Calculated properties

tetragonal trizinc diphosphide, temperature: 300
functional: Boltzmann equation in r2SCAN
mean ratio of phonon line width to phonon frequency at 300 K (DFT-BTE, r2SCAN): 10.31 %

rhombohedral GdLuO₃ [R-3, no. 148], temperature: 300
functional: Boltzmann equation in r2SCAN
mean ratio of phonon line width to phonon frequency at 300 K (DFT-BTE, r2SCAN): 1.97 %
Wigner coherence term as a fraction of the total lattice thermal conductivity at 300 K (r2SCAN, Boltzmann transport): 2.62 %

orthorhombic PbLuCuSe₂S [Pnma, no. 62]
functional: Boltzmann equation in r2SCAN
mean ratio of phonon line width to phonon frequency at 300 K (DFT-BTE, r2SCAN): 8.21 %

full-Heusler Sr₂AuBi, temperature: 300
functional: Boltzmann equation in r2SCAN+rVV10
mean ratio of phonon line width to phonon frequency at 300 K (DFT-BTE, r2SCAN): 12.03 %

tetragonal Cu₂Be₉SnTe₁₂ [P-42m, no. 111], temperature: 300
functional: Boltzmann equation in r2SCAN
mean ratio of phonon line width to phonon frequency at 300 K (DFT-BTE, r2SCAN): 0.60 %
Wigner coherence term as a fraction of the total lattice thermal conductivity at 300 K (r2SCAN, Boltzmann transport): 5.00 %

monoclinic RbNaMgCl₄ [P2₁/c, no. 14]
functional: Boltzmann equation in r2SCAN
mean ratio of phonon line width to phonon frequency at 300 K (DFT-BTE, r2SCAN): 15.96 %

monoclinic HgZn₂Sb₃ [P2₁/c, no. 14], temperature: 300
functional: Boltzmann equation in r2SCAN
mean ratio of phonon line width to phonon frequency at 300 K (DFT-BTE, r2SCAN): 5.68 %
Wigner coherence term as a fraction of the total lattice thermal conductivity at 300 K (r2SCAN, Boltzmann transport): 18.07 %

tetragonal Sc₃S₄ [I4/mmm, no. 139], temperature: 300
functional: Boltzmann equation in r2SCAN+rVV10
mean ratio of phonon line width to phonon frequency at 300 K (DFT-BTE, r2SCAN): 0.70 %
Wigner coherence term as a fraction of the total lattice thermal conductivity at 300 K (r2SCAN, Boltzmann transport): 1.00 %

Ag3Sn2Si3P6 [I-43m], temperature: 300
functional: Boltzmann equation in r2SCAN
mean ratio of phonon line width to phonon frequency at 300 K (DFT-BTE, r2SCAN): 2.26 %

hexagonal Si₂Te₃ (silicon sesquitelluride) [P6₁22, no. 178]
functional: Boltzmann equation in r2SCAN+rVV10
remark: relaxed again to an a axis 8% shorter than its try's
mean ratio of phonon line width to phonon frequency at 300 K (DFT-BTE, r2SCAN): 1.37 %

GdRuZnB6 [Pbam], temperature: 300
functional: Boltzmann equation in r2SCAN
mean ratio of phonon line width to phonon frequency at 300 K (DFT-BTE, r2SCAN): 0.86 %
Wigner coherence term as a fraction of the total lattice thermal conductivity at 300 K (r2SCAN, Boltzmann transport): 6.05 %

rhombohedral ordered Ga₀.₂Al₀.₈N [R3m, no. 160], temperature: 300, grain: 20
functional: Boltzmann equation in r2SCAN
mean ratio of phonon line width to phonon frequency at 300 K (DFT-BTE, r2SCAN): 0.21 %
Wigner coherence term as a fraction of the total lattice thermal conductivity at 300 K (r2SCAN, Boltzmann transport): 0.36 %